First-principles data

GGA-PBEsol predicts that oxygen diffusion along the Σ5 (210)[001] symmetric tilt grain boundary in fcc copper (remark: the same calculation in r2SCAN missed its lab check) has a solute segregation energy from the preferred site in bulk copper (negative for binding) of -1.17 eV.
GGA-PBEsol gives P diffusion along the coincidence interface of Cu(111) with Si-terminated 3C-SiC(111) (matched at 13:9 surface cells, rotated by 13.9°, SiC strained by -1.4% and -1.4%) (remark: the same calculation in r2SCAN missed its lab check; an idealized interface) a solute segregation energy from the preferred site in bulk copper (negative for binding) of -0.78 eV.
GGA-PBEsol predicts that Ti diffusion along the Cu(111)/N-terminated WC-type TaN(0001) coincidence interface (matched at 4:3 surface cells, rotated by 30°, TaN strained by -0.6% and -0.6%) (remark: the same calculation in r2SCAN missed its lab check; an idealized interface; may depend on the cell's width) has a solute segregation energy from the preferred site in bulk copper (negative for binding) of -3.01 eV.